Computed values

* bilayer of MoSiGeN4 (N-Si-N-Mo-N-Ge-N from the bottom) on MoSi2N4 midway between AbBcBbA BaAcAaB and AbBcBbA CbBaBbC stacking, stacking listed bottom to top, anions in uppercase, layers strained to a common in-plane lattice constant: optB86b-vdW (remark: not checked against measurements) relative energy with respect to AbBcBbA BaAcAaB stacking 34.89 meV per unit cell, distance from the top atomic plane of the lower layer to the bottom atomic plane of the upper layer 3.077 Å, electrostatic potential jump from the vacuum below to the vacuum above -570.3 mV
* a bilayer of WSiGeN4 (N-Ge-N-W-N-Si-N from the bottom) on WSiGeN4 (N-Si-N-W-N-Ge-N from the bottom) in AbBcBbA AcCbCcA stacking, sites lettered from the bottom, anions in capitals: HSE06-D3(BJ) on r2SCAN+rVV10 geometries (remark: not checked against measurements; sensitive to the layer spacing, which this method didn't relax) relative energy with respect to AbBcBbA BaAcAaB stacking 120.64 meV per unit cell